ZnGa2SnN4 (space group No. 25); vdW-DF2; mean atomic volume 13.8 Å³/atom